Compound & Space group & Method & Result \\
\hline
wittichenite (BiCu$_3$S$_3$) & - & r2SCAN & orientation-averaged dn/dp 72.80 10⁻³ per GPa; largest longitudinal-mode acousto-optic figure of merit 1069.04 10⁻¹⁵ s³/kg; Brillouin figure (n⁷p²/ρv)_max 6540.6 10⁻⁹ m² s/kg \\
MgZnS$_2$ & Pna2$_1$ & r2SCAN+rVV10 & orientation-averaged dn/dp 1.54 10⁻³ per GPa; maximum stress-optic coefficient 10.36 per TPa; largest longitudinal-mode acousto-optic figure of merit 0.53 10⁻¹⁵ s³/kg; Brillouin figure (n⁷p²/ρv)_max 44.0 10⁻⁹ m² s/kg \\
Li2Tl2GeTe4 & Ibam & r2SCAN+rVV10 & orientation-averaged dn/dp 135.16 10⁻³ per GPa; maximum stress-optic coefficient 246.7 per TPa; largest longitudinal-mode acousto-optic figure of merit 1251.82 10⁻¹⁵ s³/kg; Brillouin figure (n⁷p²/ρv)_max 5677.3 10⁻⁹ m² s/kg \\
NaBiO3 & Pnma & r2SCAN+rVV10 & orientation-averaged dn/dp -17.01 10⁻³ per GPa; maximum stress-optic coefficient 6.80 per TPa; largest longitudinal-mode acousto-optic figure of merit 23.39 10⁻¹⁵ s³/kg; Brillouin figure (n⁷p²/ρv)_max 1444.8 10⁻⁹ m² s/kg \\
Ba$_3$Bi$_2$NbO$_9$ & C2/m & r2SCAN+rVV10 & orientation-averaged dn/dp 4.94 10⁻³ per GPa; maximum stress-optic coefficient 31.61 per TPa; largest longitudinal-mode acousto-optic figure of merit 12.55 10⁻¹⁵ s³/kg; Brillouin figure (n⁷p²/ρv)_max 459 10⁻⁹ m² s/kg \\
CuZn$_3$InS$_5$ & C222$_1$ & r2SCAN+rVV10 & orientation-averaged dn/dp -2.74 10⁻³ per GPa; maximum stress-optic coefficient 25.94 per TPa; largest longitudinal-mode acousto-optic figure of merit 5.79 10⁻¹⁵ s³/kg; Brillouin figure (n⁷p²/ρv)_max 144.8 10⁻⁹ m² s/kg \\